First-principles data

crystal, symmetry, system, functional, remark, result
YNi2Al2(100) slab, No. 139, 4.0 Å slab, DFT-LDA, -, calculated band gap E_g 0.00 eV
BaSrNCl, No. 160, "neutral O interstitial defect, 28-site supercell", r2SCAN meta-GGA, -, calculated largest E_g near the Fermi energy 1.741 eV; calculated energy gap between occupied and unoccupied states 1.741 eV
Mg2C(111) slab, No. 225, 9.4 Å slab, SCAN, -, ionization potential (IP) 3.03 eV
Ba2PbB6O12, No. 148, "neutral Pb self-interstitial, relative to the pure elements, supercell of 42 atoms", DFT (PBEsol), -, formation energy E_f 2.63 eV
Pt4Cu(110) slab, No. 87, 4.3 Å slab, r2SCAN meta-GGA, -, density of states N(E) averaged over approximately E_F ± 0.2 eV 1.551 states/eV per atom
Te2O3F2, No. 2, "freestanding sheet, 1 monolayer", HISS+SOC, -, conduction band minimum below the vacuum level 3.16 eV
Y6Al2N(111) slab, No. 225, 5.5 Å slab, r2SCAN+SOC, -, vacuum work function 3.71 eV
Ga3Al4N7, No. 8, "Ga-site Ge (site 1 of 3), 1 out of 6", r2SCAN meta-GGA, -, a 13.67 angstrom; length of lattice vector b 3.131 angstrom; c 7.665 angstrom; average bond length at the dopant site (4 nearest neighbors) 1.891 angstrom; volume change per atom 0.296 %
LaAg3Al2, No. 191, "Al-site Si, 1 out of 12", r2SCAN+SOC, doubtful: it includes the strain energy of another functional's geometry, substitutional energy 0.49 eV
TaNbW6, Cmmm, "neutral Ta-on-Nb antisite, 32-atom cell", r2SCAN meta-GGA, -, mean outward relaxation of the nearest neighbours around the defect 0.002 angstrom; maximum host-atom displacement Δr_max 0.006 angstrom
Sc6IrO12, No. 148, -, HSE06 hybrid DFT, -, V/N 11.3 Å3/atom
MnAl5, No. 11, "Al-site Pb (site 4 of 4), 1 out of 30", r2SCAN+SOC, -, density of states N(E) averaged over approximately E_F ± 0.4 eV 0.452 states/eV per atom
CdS, No. 8, "Cd-site Hg (site 6 of 6), 1 out of 18", r2SCAN+rVV10, -, substitutional energy 1.19 eV
Sc4Co3Ga, No. 123, -, BEEF-vdW, -, density of states N(E) averaged over approximately E_F ± 0.4 eV 0.505 states/eV per atom; spin polarisation in the vicinity of the Fermi level 17.60 %; largest local magnetic moment (spin contribution) 0.594 μ_B
ilmenite-type ZnTiO3, R-3, "Ni substituting for Zn, 12.5% Ni", DFT (PBEsol), -, net μ_spin per cell 2 μ_B; largest local magnetic moment (spin contribution) 1.520 μ_B
RuPtNi2(110) slab, No. 123, 9.3 Å slab, DFT (PBEsol), -, vacuum work function 5.18 eV
BaNi2Cu3, No. 63, -, HSE06 hybrid DFT, -, density of states N(E) averaged over approximately E_F ± 0.4 eV 0.394 states/eV per atom
RuInSn, P4/mbm, -, BEEF-vdW, -, density of states N(E) averaged over approximately E_F ± 0.4 eV 0.577 states/eV per atom
Au4SnGeSb2, No. 74, -, HISS, -, V/N 22.0 Å3/atom
BaAl2Se2Te2, Cccm, "Br substituting for Se, 1 in 8", r2SCAN meta-GGA, -, a 6.572 angstrom; length of lattice vector b 11.92 angstrom; c 11.88 angstrom; average bond length at the dopant site (2 nearest neighbors) 2.622 angstrom; volume change per atom 0.683 %
CuGa3Al2O8, No. 44, "O-site F (next to 2 Al and 2 Ga), 1 out of 16", r2SCAN meta-GGA, -, a 5.846 angstrom; length of lattice vector b 5.866 angstrom; c 8.330 angstrom; average bond length at the dopant site (4 nearest neighbors) 2.163 angstrom; volume change per atom 3.880 %
Ti2Au3, No. 129, -, MACE-MPA-0 (machine-learned potential), -, C44 76.69 GPa; Voigt-Reuss-Hill Poisson ratio ν_VRH 0.338
Cs2MoOCl5, I4mm, "(100) surface, 10.7 Å film", r2SCAN+D3(BJ), doubtful: it includes the strain energy of another functional's geometry, surface energy per unit area 0.17 J/m^2
ScBi3O6, No. 14, -, SevenNet-l3i5 (machine-learned potential), -, V/N 14.9 Å3/atom
Sr3PdP4, No. 71, "Sr-site Ca (8-fold site), 1 out of 12", r2SCAN+SOC, -, substitutional energy 0.21 eV
RbScHgBr6(11-20) slab, No. 149, 14.1 Å slab, HSE06 hybrid DFT, -, ionization potential (IP) 7.69 eV
FrAgSnF6, No. 149, -, DFT (PBEsol), -, bulk modulus B_0 21 GPa
Sr2TeBr2, R-3m, "sheet, 3 layers", r2SCAN+D3(BJ), -, ionization potential (IP) 6.13 eV
InAsO4, No. 63, "In-site Pb, 1 out of 8", PBEsol+D3(BJ), doubtful: it includes the strain energy of another functional's geometry, substitutional energy 2.29 eV
LaPtBN, P4/nmm, "(100) surface, 9.5 Å film", rMS-RPBEl, doubtful: it includes the strain energy of another functional's geometry, surface energy per unit area 1.60 J/m^2
Ag5Cu, No. 38, -, vdW-DF2, doubtful: it includes the strain energy of another functional's geometry, E_f 0.15 eV per atom
TaMo3Se8, No. 6, "freestanding sheet, 1 monolayer", rVV10, -, density of states N(E) averaged over approximately E_F ± 0.2 eV 0.437 states/eV per atom